First-principles data

Formula; Symmetry; Theory; Result
monoclinic La6Ir3Au; P2_1/m, No. 11; r2SCAN meta-GGA; "C44 13.1 GPa; C55 14.7 GPa; C66 20.0 GPa; C15 2.0 GPa; C25 3.5 GPa; C35 13.3 GPa"
KCN; Cc; r2SCAN meta-GGA; C46 4.8 GPa
monoclinic V5Te8; C2/m, No. 12; r2SCAN+rVV10; C46 -7.4 GPa
orthorhombic Zr4AgIn; Cmmm, No. 65; r2SCAN meta-GGA; "C11 108 GPa; C12 92.7 GPa; C13 73.6 GPa; C22 128 GPa; C23 93.0 GPa; C33 109 GPa"
tetragonal Ti4MoBi2; I4/mcm, No. 140; r2SCAN meta-GGA; "C11 138 GPa; C12 43.4 GPa; C13 52.7 GPa; C33 140 GPa; C44 33.6 GPa; C66 52.3 GPa"
rhombohedral TlEuS2; R-3m, No. 166; r2SCAN+rVV10; "C11 81.1 GPa; C12 26.2 GPa; C13 32.4 GPa; C33 61.3 GPa; C44 25.3 GPa; C14 9.9 GPa"
hexagonal Y3Mg3PtCuAg; P-6, No. 174; r2SCAN meta-GGA; "C11 90.6 GPa; C12 45.2 GPa; C13 63.9 GPa; C33 87.0 GPa; C44 37.1 GPa"
cubic RaSnO3; Pm-3m, No. 221; r2SCAN meta-GGA; "C11 270 GPa; C12 93.0 GPa; C44 108 GPa"
triclinic C26H22Bi2Br6S4; P-1, No. 2; r2SCAN+rVV10; "C24 1.8 GPa; C25 2.2 GPa; C26 0.8 GPa; C34 0.5 GPa; C35 2.8 GPa; C36 1.9 GPa"
MnC6H2O4N2·2H2O; P-1; r2SCAN+rVV10; "C44 17.8 GPa; C55 37.2 GPa; C66 14.3 GPa; C14 10.7 GPa; C15 -35.7 GPa; C16 -17.5 GPa"
tetragonal EuClF; P4/nmm, No. 129; r2SCAN meta-GGA; "C11 92.6 GPa; C12 32.8 GPa; C13 43.2 GPa; C33 80.4 GPa; C44 30.6 GPa; C66 32.5 GPa"
rhombohedral SrNiZn2; R3m, No. 160; r2SCAN meta-GGA; "C11 128 GPa; C12 58.9 GPa; C13 20.1 GPa; C33 89.1 GPa; C44 10.9 GPa; C14 1.0 GPa"
triclinic C7H7IN2O3; P-1, No. 2; r2SCAN+rVV10; "C24 3.7 GPa; C25 0.2 GPa; C26 -9.3 GPa; C34 -1.4 GPa; C35 15.0 GPa; C36 -5.3 GPa"
V4WRh; C2/m; r2SCAN meta-GGA; "C44 84.6 GPa; C55 101 GPa; C66 87.1 GPa; C15 15.0 GPa; C25 2.6 GPa; C35 -15.2 GPa"
rhombohedral InVF2; R-3m, No. 166; r2SCAN+U+rVV10; "C11 80.5 GPa; C12 36.9 GPa; C13 14.2 GPa; C33 21.8 GPa; C44 0.5 GPa; C14 -0.2 GPa"
triclinic Y3Fe2Sn4; P-1, No. 2; r2SCAN meta-GGA; "C44 30.8 GPa; C55 43.1 GPa; C66 65.7 GPa; C14 11.0 GPa; C15 0.0 GPa; C16 -6.2 GPa"
monoclinic Sr2CaMoO6; P2_1/c, No. 14; r2SCAN meta-GGA; "C11 203 GPa; C12 102 GPa; C13 81.6 GPa; C22 194 GPa; C23 72.1 GPa; C33 226 GPa"
tetragonal MgFe(SeO4)2; I-4m2, No. 119; r2SCAN+U; "C11 136 GPa; C12 34.6 GPa; C13 82.3 GPa; C33 259 GPa; C44 27.9 GPa; C66 19.2 GPa"
Sr3CoFe2O9; C2/m; r2SCAN+U; "C44 88.6 GPa; C55 90.3 GPa; C66 95.7 GPa; C15 -0.3 GPa; C25 8.0 GPa; C35 2.2 GPa"
monoclinic Ca2BiMnO6; P2_1/m, No. 11; r2SCAN+U; "C11 201 GPa; C12 84.2 GPa; C13 96.0 GPa; C22 234 GPa; C23 96.4 GPa; C33 246 GPa"
orthorhombic Y8MgNi2Al; Imm2, No. 44; r2SCAN meta-GGA; "C11 89.9 GPa; C12 36.5 GPa; C13 42.9 GPa; C22 87.6 GPa; C23 41.3 GPa; C33 86.2 GPa"
triclinic Nb8O3(PO4)(P2O7)7; P1, No. 1; r2SCAN meta-GGA; "C11 82.8 GPa; C12 30.0 GPa; C13 15.5 GPa; C22 89.9 GPa; C23 25.7 GPa; C33 117 GPa"
orthorhombic Sc5As2Se2; Cmce, No. 64; r2SCAN meta-GGA; "C11 173 GPa; C12 48.6 GPa; C13 51.3 GPa; C22 152 GPa; C23 29.2 GPa; C33 147 GPa"
hexagonal Y6CuSb2; P-62m, No. 189; r2SCAN+rVV10; "C11 114 GPa; C12 41.1 GPa; C13 46.0 GPa; C33 87.0 GPa; C44 47.6 GPa"
orthorhombic K2SnO2; P2_12_12_1, No. 19; r2SCAN meta-GGA; "C11 52.6 GPa; C12 16.1 GPa; C13 7.7 GPa; C22 55.6 GPa; C23 13.0 GPa; C33 45.1 GPa"
triclinic Ti6V2Mo; P-1, No. 2; r2SCAN meta-GGA; "C45 -1.1 GPa; C46 5.1 GPa; C56 -3.4 GPa"
cubic Hf6Co16Ge7; Fm-3m, No. 225; r2SCAN meta-GGA; "C11 336 GPa; C12 113 GPa; C44 105 GPa"
tetragonal ZrPd6Au; P4/mmm, No. 123; r2SCAN meta-GGA; "C11 274 GPa; C12 101 GPa; C13 158 GPa; C33 229 GPa; C44 87.9 GPa; C66 31.2 GPa"
orthorhombic Y3Ga11; Immm, No. 71; r2SCAN meta-GGA; "C44 41.7 GPa; C55 42.7 GPa; C66 43.1 GPa"
monoclinic SrMnAl11; C2/m, No. 12; r2SCAN meta-GGA; C46 -5.9 GPa
rhombohedral Sc4Rh2CuAu; R-3m, No. 166; r2SCAN meta-GGA; "C11 185 GPa; C12 99.1 GPa; C13 94.4 GPa; C33 187 GPa; C44 40.2 GPa; C14 -4.9 GPa"
hexagonal CaLaNi6Pt2B2; P6/mmm, No. 191; r2SCAN meta-GGA; "C11 260 GPa; C12 127 GPa; C13 102 GPa; C33 314 GPa; C44 64.3 GPa"